According to r2SCAN+rVV10, an inhibitor layer of (dimethylamino)trimethylsilane (bound by SiMe3(NMe2) → SiC5H14N* + ½ H2) on NiSi(010) (bare, space group Pnma, shortest axis b) (simulation cell cross-section 1.13 nm²) (remark: this method missed its lab check on layers' densities and losses; another form might fill its gaps; the full layer is bonded otherwise than a lone molecule; the slab has a lower form) has a saturation coverage (until sites run out or further molecules gain over 0.5 eV less than the first) of 0.9 molecules per nm².
According to PBEsol + Landauer transport, Mn substituting for Ti at the (011) twin boundary in C54 TiSi$_{2}$ (0.88 solute atoms per nm², with a the shortest axis and c the longest) (remark: the same calculation in r2SCAN missed its lab check on pure metals' clean boundaries; the solute hardly binds there; the solute's site lies off the boundary plane; what a magnetic solute adds depends strongly on the functional; the functionals differ on the solute's moment; may not be converged; its magnetic state is unsure) has a specific resistance of one spin channel alone (spin up) of 2.14 fΩ m² and a specific resistance of one spin channel alone (spin down) of 2.14 fΩ m².
At the PBEsol level, Ti migration by the vacancy mechanism in monoclinic HfO2 in P21/c (path: the lowest for long-range travel along one line, on Hf's site, paired with a vacancy of Hf, charge -4) (remark: a rival form or path lies close; not checked against measurements) shows a lowest principal value of the saddle's elastic dipole less the ground state's orientation average (positive if it expands the crystal) of -5.2 eV, a middle principal value of the saddle's elastic dipole less the ground state's orientation average (positive if it expands the crystal) of 5.3 eV and a highest principal value of the saddle's elastic dipole less the ground state's orientation average (positive if it expands the crystal) of 9.5 eV.
According to HSE06 on r2SCAN geometries, the ISF lying in the (111) plane of cubic C (carbon) in Fd$\bar{3}$m, cubic (repeat distance 47 Å) has a calculated band gap without the fault of 5.296 eV.
At the rev-vdW-DF2 level, the elementary step AlI$_{2}$* + * → AlI* + I* on θ-CuAl$_{2}$(001) with Al termination (remark: this method puts whole depositions too far uphill) shows a reaction energy (each species adsorbed separately) of 0.15 eV.
At the scalar-relativistic ωB97M-V level, the arsenic–rubidium neutral-atom pair in isolation (lowest state identified, atoms colliding head-on, vs. initial relative kinetic energy) (remark: not checked against measurements) shows a distance of closest approach (at 1 eV) of 2.257 Å, a distance of closest approach (at 3 eV) of 2.009 Å, a distance of closest approach (at 10 eV) of 1.699 Å, a distance of closest approach (at 30 eV) of 1.417 Å, a distance of closest approach (at 100 eV) of 1.111 Å and a distance of closest approach (at 300 eV) of 0.844 Å.
According to PBEsol, Mn at the Σ9 (111)/(-1-15)[1-10] asymmetric tilt grain boundary in fcc Cu (one solute atom per 1.00 nm²) (remark: the same calculation in r2SCAN missed its lab check) has a segregation energy from a substitutional site in bulk Cu (negative if bound) (most stable site) of -0.17 eV.
At the r2SCAN with spin–orbit coupling + Boltzmann transport with a constant mean free path level, tetragonal SrNi$_{2}$As$_{2}$ in I4/mmm, tetragonal (DFT-r2SCAN optimised crystal structure) (remark: not checked against measurements) shows a transverse orbital magnetoresistance Δρ/ρ (averaged over three axes, with field times mean free path at 100 T nm) of 1.0 %, a transverse orbital magnetoresistance Δρ/ρ (averaged over three axes, with field times mean free path at 1000 T nm) of 34 %, a longitudinal orbital magnetoresistance Δρ/ρ (averaged over three axes, with field times mean free path at 100 T nm) of 0.32 % and a longitudinal orbital magnetoresistance Δρ/ρ (averaged over three axes, with field times mean free path at 1000 T nm) of 9.9 %.
At the HSE06 level, a boron vacancy in h-boron nitride in P6$_{3}$/mmc, hexagonal (at the measured lattice, charge -2, spin 1/2, about Cs symmetry, nucleus: B with 3 N at 1.39 to 1.47 Å, 1.39 Å from the atom with the most spin, mean of 2 alike) (remark: in a test radical the isotropic part was over 25% off the all-electron value) shows an isotropic ¹¹B hyperfine coupling a of -7.89 MHz and an axial ¹¹B hyperfine coupling b (A∥ = a + 2b) of 3.36 MHz.
At the ωB97X-D3(BJ) level, the gas-phase reaction Si(OCH3)3(CH2CH2CH3) + cyclo[NHSiH2NHSiH2] → Si(OCH3)2(CH2CH2CH3)(cyclo[NSiH2NHSiH2]) + CH3OH (second reactant: a molecular model of a silazane ring of two Si; surface modeled: silicon nitride) (remark: a structure keeps a stray imaginary mode) shows an activation entropy at 298 K and 1 bar (from separated reactants, singlet path) of -212.0 J/(mol K) and a zero-point contribution to the activation enthalpy (from separated reactants, singlet path) of -1.7 kJ/mol.
At the r2SCAN+rVV10 level, monoclinic P21/c HfO$_{2}$ with 6.25% cation-site Sr doping and 3.12% of O sites vacant for charge compensation (in-plane lattice fixed to the polar phase's (001) plane at 0% biaxial strain, most stable orientation of this phase, one Hf$_{30}$Sr$_{2}$O$_{62}$ special quasirandom structure) shows a density of 9.779 g/cm³ and an effective polar phonon frequency of 327 cm-1.
According to PBEsol, rutile TiO2 with 2 Sc for Ti and 1 O vacancy in 8 formula units (lowest arrangement found, (001) film at -2% biaxial strain, space group Imm2, the ideal rutile cell's axes a ≤ b, single domain at 0 K and fixed strain) (remark: the same calculation in r2SCAN+rVV10 missed its lab check; undoped rutile TiO2 comes out much too soft) has a lowest principal static permittivity of 21.8, a middle principal static permittivity of 44.3 and a highest principal static permittivity of 49.1.
At the r2SCAN level, an O atom (bonded to 1 In and 2 Ga; 2.76 Å from the defect) at interstitial H (charge -1; as a hydroxyl; nearest metals Zn at 2.7 Å, In at 2.7 Å, Ga at 3.0 Å, Ga at 3.1 Å and In at 3.2 Å) in low-density a-InGaZnO$_{4}$ model with ρ = 5.24 g·cm⁻³ (remark: such values missed their lab check; a learned potential made the glass; metals trap two of the electrons, and in HSE06 such forms are almost never as stable as charge +1; includes a lasting rearrangement of the glass) shows a quadrupole coupling C_Q of ¹⁷O of 4.12 MHz and a field-gradient asymmetry η of 0.62.
According to r2SCAN+rVV10, zinc blende GaN with Si on 18.8% of the cation sites and compensating vacancies on 6.25% of the cation sites (stress-free, one quasi-random Ga36Si9N48 cell) has a mean Bader charge of Ga of 1.66 e, a mean Bader charge of Si of 3.15 e and a mean Bader charge of N of -1.84 e.
According to transition-state theory on CCSD(T)//PBE0-D3(BJ), the gas-phase reaction Ge(NEtMe)2 → GeH(NEtMe) + MeN=CHMe (remark: not checked against measurements) has a log10 of the high-pressure rate constant in s⁻¹ (200 °C) of -3.4, a log10 of the high-pressure rate constant in s⁻¹ (300 °C) of -0.3 and a log10 of the high-pressure rate constant in s⁻¹ (400 °C) of 1.8.
According to LC-ωPBE-D3(BJ)/SMD//B3LYP-D4, the aqueous cleavage of the Si-H bond of Si-H at a corner of a ten-atom cage cut from silicon and capped with H, as on a (111) face (a cluster model of silicon) by HF (1 M etchant, +3 explicit H2O, direct reaction, no adduct formed) (remark: this method missed its lab check; the change with temperature is unreliable) has a log10 of the Eyring rate per bond in s⁻¹ (80 °C, 1 mol/L of etchant) of -8.6.